First-principles data

formula & space group & system & functional & ionization potential [eV] & observed \\
\hline
YPSe3S & P-1 & (011) surface, ending in Se (out of YSe) over Se, P, Y (out of YSe) and S, from the bulk band edges & r2SCAN+rVV10 & 6.19 & - \\
Ca$_3$MoO$_6$ (calcium molybdenum oxide) & R$\bar{3}$, #148 & (01$\bar{1}$2)-oriented surface, top layer CaO$_2$, then Ca, from the bulk band edges & HSE06 & 5.58 & - \\
brannerite-type CuV2O6 & C2/m & (110) surface, ending in O over O and V, from the bulk band edges & r2SCAN & 7.26 & - \\
CaRuO$_4$ (calcium ruthenium oxide) & Pbcn, #60 & (001)-oriented surface, top layer O, then O, from the bulk band edges & HSE06 & 7.40 & - \\
Y3WO7 & C2221 & (110) surface, ending in half a plane of O over 3 O, from the bulk band edges & r2SCAN+U & 4.79 & - \\
Sr$_2$Ag(AsO$_4$)$_2$ & C2/m, #12 & (001)-oriented surface, top layer O, then O and Sr, from the bulk band edges & HSE06 & 7.11 & - \\
alpha-Ca(BH4)2 & Fddd & (111) surface, ending in half a plane of H over H, from the bulk band edges & r2SCAN & 7.83 & - \\
Cs$_2$PdSb$_2$ (cesium palladium antimonide) & Cmcm, #63 & (010)-oriented surface, top layer Cs, then CsSb$_2$, from the bulk band edges & HSE06 & 2.64 & - \\
fibrous red elemental phosphorus & P$\bar{1}$, #2 & ($\bar{2}$21)-oriented surface, top layer P (out of 6 P), then 3 P (out of 7 P), 4 P, 4 P (out of 7 P), 5 P (out of 6 P) and 8 P, from the bulk band edges & HSE06 & 6.03 & - \\
tetragonal CsAuI3 perovskite & I4/mmm & (101) surface, ending in half a plane of Au over I, from the bulk band edges & r2SCAN+rVV10 & 5.73 & - \\
caesium triborate & P2$_1$2$_1$2$_1$, #19 & (011)-oriented surface, top layer O, then CsB, from the bulk band edges & HSE06 & 7.48 & - \\
Cd4TeSeS2 & No. 121 & (102)-oriented surface, outermost layer Cd, subsurface Cd2TeSeS2, from the bulk band edges & r2SCAN+rVV10 & 5.91 & - \\
EuBi$_2$O$_4$Br & P4/mmm, #123 & (102)-oriented surface, top layer O, then O and Bi, from the bulk band edges & r2SCAN & 5.76 & - \\
SnWO4 & P213 & (110) surface, ending in SnO over O, from the bulk band edges & r2SCAN & 6.72 & - \\
olivine-type magnesium thioaluminate & - & (010)-oriented surface, top layer a half-occupied layer of AlS$_2$, then MgAlS$_2$, from the bulk band edges & r2SCAN & 7.32 & - \\
10H-ZnS & P63mc & (11-20) surface, ending in ZnS over ZnS, from the bulk band edges & HSE06 & 6.78 & ZnS (phase not stated): ionisation energy = 7.5 eV (photothreshold) \\
C$_{10}$H$_4$O$_4$Pb & P$\bar{1}$, #2 & (100)-oriented surface, top layer PbO (out of PbCO$_3$), then a half-occupied layer of H, C, O, CO$_2$ (out of PbCO$_3$) and 2 C, from the bulk band edges & r2SCAN+rVV10 & 6.02 & - \\
Ba$_2$Cu$_2$ThS$_5$ (barium copper thorium sulfide) & C2/m, #12 & (100)-oriented surface, top layer Ba, then S, from the bulk band edges & HSE06 & 4.46 & - \\
β-lithium metagallate & - & (110)-oriented surface, top layer LiO, then Li, from the bulk band edges & HSE06 & 8.02 & - \\
ZnPdPt$_2$O$_6$ (zinc palladium platinum oxide) & Cmmm, #65 & (010)-oriented surface, top layer a half-occupied layer of ZnPd, then 2 O, from the bulk band edges & r2SCAN & 3.79 & - \\
Ag2CdSnSe4 & I-42m & (103) surface, ending in Ag over Se, from the bulk band edges & r2SCAN+rVV10 & 5.45 & - \\
MgCd$_2$S$_3$ (magnesium cadmium sulfide) & Cmc2$_1$, #36 & (100)-oriented surface, top layer CdS, then MgS, from the bulk band edges & r2SCAN & 6.67 & - \\
pyrite-type GeN$_2$ & - & (100)-oriented surface, top layer N, then Ge, from the bulk band edges & HSE06 & 6.11 & - \\
RbMnO$_2$ (rubidium manganese oxide) & P$\bar{1}$, #2 & (110)-oriented surface, top layer Rb, then Rb, from the bulk band edges & r2SCAN+U & 2.38 & - \\